r2SCAN meta-GGA run on Heusler Rh2ZrSn [Fm-3m] finished: volume = 17 Å³/atom
Our DFT code (r2SCAN) run on Y3Si5/Si (1/3 Ga in plane 1, doping 2.5 × 10²⁰ cm⁻³) finished: Schottky barrier height for electrons = 0.446 eV, energy depth of E_F within the slab's own electronic bands = 0.00 eV, log₁₀(p-type contact resistivity ρ_c) = -8.71 Ω cm²
r2SCAN meta-GGA run on GdCs5O4 [Cmc2_1, #36] finished: mass density = 4.98 g cm⁻³, energy relative to competing phases = -2 meV atom⁻¹, atomisation energy per atom = 3.67 eV per atom
r2SCAN+rVV10 run on Mn2OF2 [P-3m1, #164] finished: volume = 11 Å³/atom
Our DFT code (PBEsol) run on InSe: monolayer InSe with 2 O added and 1 Se removed, structure c6179b finished: energy relative to the starting structure = -0.72 eV
r2SCAN meta-GGA run on rutile-type PdF2 [P42/mnm] finished: maximum local magnetic moment = 1.33 μ_B, μ_0M = 0.00 T, magnetic energy difference ΔE = E_other − E_FM (lowest-energy other order) = -121 meV per magnetic atom
DFT (PBE) run on Pt2Nb [Immm, #71] finished: formation energy = -0.7 eV per atom
DD-r2SCANH run on alpha-lithium aluminium oxide [R-3m, #166] finished: computed band-gap energy = 10.8 eV
VASP (PBEsol with hybrid band edges) run on Mg-doped (10^16.5 cm⁻³) cubic GaN alloyed with 20% cubic AlN, grown at 950 °C under 10^0 bar of hydrogen with an anion share of 1 and then annealed at 800 °C (remark: hydrogen from H2 or its compound with the anion, whichever gives it the lower chemical potential) finished: acceptor ionization energy = 0.190 eV
DFT (PBEsol) run on PdZr [P4/nmm, #129] finished: total magnetic moment per atom = 0.0 μB per atom
r2SCAN meta-GGA run on TaO5As [P2_12_12_1, #19] finished: modulus of rigidity = 45 GPa, E = 108 GPa
r2SCAN+rVV10 run on strontium dihydroxide [Pnma, #62] finished: volume = 11 Å³/atom
r2SCAN+D4 run on YBi2O4Cl [P4/mmm] finished: total magnetic moment per atom = 0.0 μB per atom
r2SCAN meta-GGA run on ScMgCu3Se4 [P-43m, #215] finished: total magnetic moment per atom = 0.0 μB per atom
HSE06 hybrid DFT run on rock-salt barium monosulfide finished: computed band-gap energy = 3.1 eV [expt.: band gap = 4.0 eV]
Our DFT code (PBEsol) run on GaN: GaN with 2 N and 2 H added, in charge state +2, structure 4cfadc finished: energy relative to the starting structure = -3.27 eV